DFT results

Formula, Symmetry, System, Theory, Remark, Result
reaction Hf(NH2)(Cp)* + H* → Hf(NH2)* + CpH* on Hf/N-terminated HfN(100), -, -, harmonic transition-state theory on RPBE//rev-vdW-DF2, "close to its periodic image, so may depend on the cell's size; only an estimate, as no saddle converged", "log10 of the backward rate constant in s⁻¹ (300 °C, per site at unit coverages) 13.1"
diamond cubic Si, Fd-3m, "W on Si's site, charge -1, spin 1/2, about D2d symmetry, nucleus: Si with 4 Si at 2.35 to 2.36 Å, 3.88 Å from the atom with the most spin, mean of 8 alike", DD-PBE0 on HSE06 geometries, the isotropic part lacks core polarization, isotropic ²⁹Si hyperfine coupling a -3.89 MHz; axial ²⁹Si hyperfine coupling b (A∥ = a + 2b) -0.86 MHz